{"formula": "amorphous SiO2 with 4.1 OH per nm²", "case": "band of the Si-O stretch of OH bonded to Si (mixed with the motion of the slab's own bonds; the lower in wavenumber of 2 such; 4 modes per cell) at the reacting site before the step O-H* + O-Ru(C5H5)* → (O)2Ru* + CpH (earlier: RuCp2 binds at O-H and loses Cp as CpH), 1.5 nm² cell", "xc": "r2SCAN+rVV10", "remark": "such values missed their lab check in r2SCAN+rVV10; one small patch, and a learned potential made the glass", "intensity-weighted harmonic frequency ΣI_iω_i/ΣI_i [cm-1]": 924, "harmonic wavenumber after deuteration (H → D) [cm-1]": 917}
{"formula": "the reaction CHC(C)CHCHC* → CHCCHCHC* + C* on Al-terminated Ni2Al3(10-11)", "xc": "harmonic transition-state theory on r2SCAN+rVV10//rev-vdW-DF2", "remark": "the same calculation in rev-vdW-DF2 missed its lab check on barriers", "log10 of the forward rate constant in s⁻¹ at 200 °C": 2.1, "log10 of the forward rate constant in s⁻¹ at 300 °C": 4.0, "log10 of the forward rate constant in s⁻¹ at 400 °C": 5.3, "300 °C reverse rate constant per site at unit coverages, log10(k/s⁻¹)": -4.4}